* gaseous IrH(acac)Cl, acac: acetylacetonate: PBE0-D3(BJ)//ωB97X-D3(BJ) spin-splitting energy E(S = 1) − E(S = 0) 26.9 kJ/mol
* (10-14) surface of MnCl<sub>2</sub>, reaction Mn(dmpe)* + 2 Cl* → Mn vacancy + MnCl2(dmpe)(g) (dmpe = 1,2-bis(dimethylphosphino)ethane) at a top Mn atom (originally bonded to 5 Cl), 1.58 nm² cell: rev-vdW-DF2//r2SCAN+rVV10 (remark: not checked against measurements) E<sub>des</sub>(etch product) 2.47 eV
* amorphous Ta2O5 with 4.7 OH per nm², etch step *Ta + *OH + HF(g) + HF(g) → *Ta-F + HF(g) + H2O(g) (HF turning OH into H2O, with a second HF as the proton's relay), at a site with one Ta that starts bonded to O at 1.88, O at 1.89, O at 1.90, O at 1.91 and O at 2.05 Å, 1.27 nm² cell: HSE06-D3(BJ)//r2SCAN+rVV10 (remark: one patch of a glass that a learned potential made; the surface is metastable, as it has a lower form) bottom of the slab's unoccupied states relative to vacuum at the end of the step, with any evolved gas removed -3.05 eV
* vacant O site near the interface of orthorhombic-phase HfO<sub>2</sub>(100) on amorphous Al<sub>2</sub>O<sub>3</sub>, 5.8 Å into the orthorhombic HfO2 from interface 2, at a site bonded to 3 Hf: HSE06 (remark: one site in one model; this method missed its lab check) vertical charge transition level (+2 → +1, at the charge-+2 geometry) above the valence band edge of orthorhombic HfO<sub>2</sub> 4.95 eV, relaxation energy after the vertical transition from charge +2 to +1 1.27 eV, vertical charge transition level (+1 → +2, at the charge-+1 geometry) above the valence band edge of orthorhombic HfO<sub>2</sub> 2.42 eV, relaxation energy after the vertical transition from charge +1 to +2 1.27 eV, mass-weighted structural difference between the equilibrium geometries in charge states +2 and +1 4.1 amu^½ Å
* Mn substituting for Co at the coincidence interface of Si-terminated CoSi2(111) with N-terminated wurtzite AlN(000-1), one solute atom per 1.10 nm², matched at 9:13 surface cells, rotated by 13.9°, AlN strained by 0.7% and 0.7%: RPBE (remark: the same calculation in r2SCAN missed its lab check; an idealized interface, with no sites tried inside the AlN; the conductor would break within itself first) Rice-Wang change in work of separation per solute atom, solute on the CoSi<sub>2</sub> fracture surface (negative if embrittling) 0.83 eV
* (101) surface of α-cristobalite SiO<sub>2</sub> with 4.9 Q³ silanols per nm², reaction O-AlMe(OiPr)* + NH2 → O-AlMe(OCMe2)* + NH3 (hydrogen abstraction by a radical; following O-H* + AlMe2(OiPr) → O-AlMe(OiPr)* + CH4; the grafted Al is bonded to one O and one OH of the surface), 1.63 nm² cell: r2SCAN+rVV10 (remark: other bonds change too) ZPE(separated products) − ZPE(separated reactants) 0.06 eV
* elementary step Rh(hfac)(CO)<sub>2</sub>* → Rh(hfac)(CO)* + CO* on O-precovered Rh(111) (7.6 O/nm²), 1.57 nm² cell, hfac: hexafluoroacetylacetonate: r2SCAN+rVV10//rev-vdW-DF2 (remark: the same calculation in rev-vdW-DF2 missed its lab check on clean surfaces' barriers; the layer has a lower arrangement that the search missed; the layer rearranges into a higher form than its reference, and a lower one may exist; the search may have missed a lower arrangement of the layer; the slab's lower magnetic state isn't used) transition-state energy relative to the gas-phase reactant -2.01 eV, ΔΔE_TS (covered − clean, each vs. gas phase) 1.81 eV
* monoclinic hafnium oxide, pair made of F substituting for O and Zr substituting for Hf, charge -1, on the O site with 3 Hf at 2.04 to 2.14 Å: r2SCAN (remark: such values missed their lab check) initial-state shift in O 1s core-electron binding energy (ΔCEBE) from its perfect-crystal value, for a single atom 3.3 Å from the defect center -0.04 eV, initial-state shift in O 1s core-electron binding energy (ΔCEBE) from its perfect-crystal value, for a single atom 3.5 Å from the defect center 0.04 eV, initial-state shift in O 1s core-electron binding energy (ΔCEBE) from its perfect-crystal value, for a single atom 4.7 Å from the defect center -0.31 eV, initial-state shift in O 1s core-electron binding energy (ΔCEBE) from its perfect-crystal value, for a single atom 5.2 Å from the defect center -0.31 eV, initial-state shift in O 1s core-electron binding energy (ΔCEBE) from its perfect-crystal value, for a single atom 6.2 Å from the defect center -0.32 eV
* the reaction Ir(cod)* + O* → Ir(cyclo[CCH2CH2CHCHCH2CH2CH])* + OH* on Ir(100), cod: 1,5-cyclooctadiene: harmonic transition-state theory on optB88-vdW//rev-vdW-DF2 (remark: the same calculation in rev-vdW-DF2 missed its lab check on barriers) log10(k<sub>f</sub>/s⁻¹) at 200 °C, per site at unit coverages 4.5, log10(k<sub>f</sub>/s⁻¹) at 300 °C, per site at unit coverages 5.9, log10(k<sub>f</sub>/s⁻¹) at 400 °C, per site at unit coverages 6.9, log10 of the site-normalized backward rate constant in s⁻¹ at unit coverages, 300 °C 5.6
* tantalum carbide (TaC) (Fm-3m, #225), Sn substituting for C: optB86b-vdW on r2SCAN geometries (remark: not checked against measurements) solution energy of Sn relative to bulk Sn and diamond 8.40 eV
* hydroxylated (-111) face of monoclinic-phase ZrO<sub>2</sub> bearing 4.5 bridging OH groups per square nanometer, N atom (bonded to 3 C, and to Zr of the surface) of intact adsorbed NEt3, coverage 0.75 per nm²: HSE06 ΔSCF on r2SCAN+rVV10 geometries (remark: its lab check passed, but had no case like this) N 1s core ionization energy (relative to the vacuum level of the surface with no adsorbate, calibrated using one experimental peak) 404.08 eV
* amorphous InGaZnO4 of low density (5.53 g/cm³), In atom (bonded to 5 O; to 4 O without the defect; 3.46 Å from the defect) at an O vacancy holding one H (charge -1; as H on metal; the missing O was bonded to 3 In and 1 Zn; nearest metals Zn at 2.1 Å, In at 2.3 Å, In at 2.5 Å, In at 2.5 Å and In at 2.8 Å): r2SCAN (remark: not checked against measurements; a learned potential made the glass; it may ionize in a larger cell; metals trap two of the electrons, and in HSE06 such forms are almost never as stable as charge +1; without the cell's charged background, about 0.2 eV higher per unit of positive charge; with the core hole its sign may differ) initial-state In 1s core-level binding energy shift relative to the In average in the defect-free film 0.13 eV, initial-state chemical shift of the In 1s XPS binding energy from the same atom's defect-free value -0.04 eV
* zircon-type hafnium silicate, F substituting for O, net spin 1 μB at charge 0 and 0 μB at charge -1: r2SCAN (remark: one charge is never the lowest (negative U); such barriers missed their lab check, and real ones can be far lower) classical activation energy for electron capture at charge 0, from the CC diagram 0.01 eV, E<sub>b</sub> (Marcus), electron capture, q = 0 0.01 eV, classical barrier for hole capture at charge state -1 (configuration-coordinate diagram) 1.08 eV, Marcus activation energy for hole capture by the defect in charge state -1 0.68 eV
* amorphous In-Zn oxide (In:Zn = 1:1), In atom (bonded to 5 O; 2.93 Å from the defect) at an O vacancy holding two H (charge +2; as one H on metal and a hydroxyl; the missing O was bonded to 3 In and 1 Zn; nearest metals Zn at 1.8 Å, In at 2.2 Å, In at 2.3 Å, In at 2.8 Å and In at 3.0 Å): r2SCAN (remark: such values missed their lab check, which had only other elements; a learned potential made the glass) ¹¹⁵In nuclear quadrupole coupling constant (C_Q) -77 MHz, quadrupolar asymmetry 0.89
* the reaction AlH(N(CH3)2)* → AlH* + N(CH3)2* on Al/Cu-terminated η2-CuAl(001) (axes b < c < a): r2SCAN+rVV10//rev-vdW-DF2 (remark: the same calculation in rev-vdW-DF2 missed its lab check) forward barrier E<sub>a</sub>,fwd, referenced to the adsorbed reactant 1.14 eV
* ruthenium (Ru) (P6<sub>3</sub>/mmc, #194), (0001) cleavage through a layer of substitutional Cu on Ru sites, 15.79 Cu per nm² or 1 per primitive cell of the plane, neutral cell, cut between atomic planes 2.13 Å apart: PBEsol on rescaled r2SCAN geometries (remark: not checked against measurements) energy per unit cross-sectional area to cleave into two relaxed surfaces 4.10 J m-2
* Ge,Sn-codoped polar orthorhombic ZrO<sub>2</sub> (Pca2₁) with 3.12% Ge and 3.12% Sn on the cation sites, stress-free, one quasi-random Zr30GeSnO64 cell, single domain, axis 1 the long one and 3 along the polarization as counted from fluorite: r2SCAN (remark: not checked against measurements) piezoelectric tensor component d<sub>33</sub> -2.4 pm/V, piezoelectric tensor component d<sub>31</sub> -7.8 pm/V, piezoelectric tensor component d<sub>32</sub> -2.9 pm/V, piezoelectric tensor component d<sub>15</sub> -6.7 pm/V, piezoelectric tensor component d<sub>24</sub> 10.7 pm/V, effective piezoelectric coefficient d33,f of a clamped film along c -4.94 pm/V
* initially clean m-WO<sub>3</sub>(001) after O → 2 Br exchange at 1.8 O sites per nm², reaction O(surface) + Br2(g) → 2 Br(surface) + 1/2 O2(g), 1.08 nm² cell: rev-vdW-DF2//r2SCAN+rVV10 (remark: not checked against measurements) mean reaction energy between zero coverage and this coverage 0.92 eV
* antipolar orthorhombic (Pbca) Hf0.5Zr0.5O2 with Ce on 6.25% of the cation sites, clamped to the polar phase's (001) plane at +3% biaxial strain, in its own lowest orientation, one quasi-random Hf15Zr15Ce2O64 cell: LDA (remark: not checked against measurements) film energy relative to the polar orthorhombic phase (Pca2_1) film -24.3 meV per formula unit
* zinc-blende SiGe (F-43m), S on Si's site, an ordered alloy, charge 0, Td symmetry: r2SCAN (remark: the cell may be too small; may depend on the cell's size and k-points) mean S–Ge distance (defect S to 4 Ge neighbours) 2.524 angstrom, total spin moment m<sub>spin</sub> 0 Bohr magnetons
* the reaction H2* → 2 H* on Mo(321) precovered with 2.4 acac per nm², 1.67 nm² cell, acac: acetylacetonate: RPBE//rev-vdW-DF2 (remark: not checked against measurements; it may split as it lands) reaction energy at infinite separation of the adsorbed species -1.12 eV
* SiH<sub>2</sub>I<sub>2</sub>* dissociation to SiH<sub>2</sub>I* + I* on the Ru/Si termination of CsCl-type RuSi(110), I-precovered at 5.1 nm⁻², 0.97 nm² cell: harmonic transition-state theory on RPBE//rev-vdW-DF2 (remark: the barrier may be too low, as DFT didn't follow the whole path) log10 of the site-normalized backward rate constant in s⁻¹ at unit coverages, 300 °C 2.7, log10(s<sub>r</sub>) at 300 °C, with s<sub>r</sub> the reactive sticking coefficient without blocking by the layer -23.2
* fluorinated m-HfO<sub>2</sub>(-111) with 18.3 F/nm², reaction Hf(DME)* + 4 F* → Hf vacancy + HfF4(DME)(g) (DME = 1,2-dimethoxyethane) at a top Hf atom (originally bonded to 6 F; already out on the surface, 6.3 Å from its lattice site), in a rebuilt form of the surface, 1.31 nm² cell: ωB97M-V//r2SCAN+rVV10 (remark: not checked against measurements; includes a rearrangement of the surface; the surface has many rebuilt forms, and lower ones may exist; the surface is metastable, as it has a lower form) E<sub>des</sub>(etch product) 3.72 eV
* unbroken Si-N bond near the Si<sub>4</sub>O<sub>5</sub>N<sub>2</sub>-on-Si(001) interface, 0.9 Å into the Si from interface 1, total charge 0, reaction: Si-N + H2O → Si-OH + H-N: HISS (remark: one path at one site in one model; the bonds that change differ from those named; not checked against measurements) ΔE<sub>IS</sub> vs. neutral site + H<sub>2</sub>O(g) -0.25 eV, ΔE<sub>TS</sub> vs. neutral site + H<sub>2</sub>O(g) 3.73 eV, final-state energy, E<sub>FS</sub>, with the bare neutral site and H<sub>2</sub>O in the gas phase as the energy zero 1.19 eV
* uncovered alpha-MoO<sub>3</sub>(010) surface, recoil ejection of O from the surface, kick along the outward normal to the O atom, which has 2 O-Mo bonds to the surface and lies 1.95 Å below the highest atom, 1.29 nm² cell at 0 K, one trajectory after a recoil of 10.34 eV: r2SCAN molecular dynamics strongest attractive force pulling the oxygen atom back towards the surface 6.20 eV/Å, height gained by the oxygen atom at the force maximum 1.43 angstrom, polar emission angle as the O comes clear of the surface 29 deg, in-plane kinetic energy of O on leaving the surface 0.13 eV, slab kinetic energy as the O atom clears the surface 2.13 eV, largest slab-atom displacement at the moment the ejected O comes clear 1.37 angstrom
* gas-phase addition of SiH<sub>4</sub> to Mo((CH<sub>3</sub>)<sub>3</sub>CN)2(N(CH<sub>3</sub>)<sub>2</sub>)2 giving Mo((CH<sub>3</sub>)<sub>3</sub>CNH)((CH<sub>3</sub>)<sub>3</sub>CN)(N(CH<sub>3</sub>)<sub>2</sub>)2(SiH<sub>3</sub>): ωB97X-D3(BJ) first reactant's Hirshfeld charge on molybdenum 0.76 e, length of the reacting H–Si bond in the second reactant 1.48 angstrom, Mayer bond order of the reacting H-Si bond in the second reactant 0.96
* cassiterite (tin dioxide), pair made of F substituting for O and N substituting for O, charge +1, spin 1/2, about C2v symmetry, nucleus: O with 3 Sn at 2.01 to 2.06 Å, 3.27 Å from the atom with the most spin, mean of 2 alike: r2SCAN on HSE06 geometries (remark: in a test radical the isotropic part was over 25% off the all-electron value) ¹⁷O Fermi contact term 1.52 MHz, ¹⁷O dipolar hyperfine coupling T (A∥ = a<sub>iso</sub> + 2T) 0.22 MHz
* P21/c ZrO<sub>2</sub> with 6.25% of the cations replaced by Nd, charge-balanced by O vacancies at 1.56% site concentration, clamped to the polar phase's (001) plane at -2% biaxial strain, in its own lowest orientation, one quasi-random Zr30Nd2O63 cell: HSE06 on r2SCAN+rVV10 geometries (remark: not checked against measurements; 4f levels left out) calculated bandgap (counting any defect levels) 5.03 eV
* tungsten (W) (Pm-3n, #223), A15 structure, in tension along [110], other stresses relaxed: r2SCAN E<sub>strain</sub> at tensile strain ε = 1% 1.6 meV/atom, E<sub>strain</sub> at tensile strain ε = 2.5% 9.8 meV/atom, E<sub>strain</sub> at tensile strain ε = 5% 37.3 meV/atom, E<sub>strain</sub> at tensile strain ε = 7.5% 79.9 meV/atom, E<sub>strain</sub> at tensile strain ε = 10% 135.6 meV/atom, E<sub>strain</sub> at tensile strain ε = 12.5% 202.0 meV/atom
* m-ZrO<sub>2</sub> (space group P21/c) with Al on 12.5% of the cations and 3.12% of the O sites vacant for charge compensation, dopants filling successive adjacent cation planes perpendicular to the polar phase's a axis, stress-free, Zr28Al4O62 cell: HSE06 on r2SCAN+rVV10 geometries (remark: not checked against measurements; the polar phase is strongly distorted) HOMO energy relative to the polar Pca2_1 phase, anion-aligned 0.02 eV, conduction band minimum relative to that of the polar Pca21 phase (aligned at the anions) -0.11 eV
* Ga<sub>2</sub>O<sub>3</sub> (amorphous), O atom (bonded to 3 Ga; 3.09 Å from the defect) (the higher in coupling of 2 such) at interstitial H (charge -1; as a hydroxyl; nearest metals Ga at 2.4 Å, Ga at 2.5 Å, Ga at 2.7 Å, Ga at 2.9 Å and Ga at 3.2 Å): r2SCAN (remark: such values missed their lab check; a learned potential made the glass; metals trap two of the electrons; includes a lasting rearrangement of the glass) ¹⁷O NMR quadrupolar coupling parameter C_Q 5.81 MHz, quadrupolar asymmetry 0.42
* reaction Hf(CH3)(NH3)Cp2* → Hf(CH3)Cp2* + NH3* on Hf/N-terminated HfN(100): optB88-vdW//rev-vdW-DF2 (remark: the same calculation in rev-vdW-DF2 missed its lab check) forward barrier E<sub>a</sub>,fwd, referenced to the adsorbed reactant 0.35 eV